DFT results

Crystal; Symmetry; Case; Functional; Result
NiTaSi; F4̄3m; -; PBE; mean atomic volume 15 A^3/atom
Lu2ScCd9; P-3m1; -; PBE; density of states within about 0.4 eV of the Fermi energy 0.726 states/eV per atom
In2AlPSb2; C2/m; -; PBE; mean atomic volume 27 A^3/atom
wurtzite AlN; P6₃mc; under uniaxial strain of +3% in the [112̄0] direction, other dimensions fixed; revPBE+D3(BJ); "mh* (harmonic average over directions) 0.616 m_e; elastic strain energy 10.39 meV/atom; σ (uniaxial, tension positive) 10.57 GPa"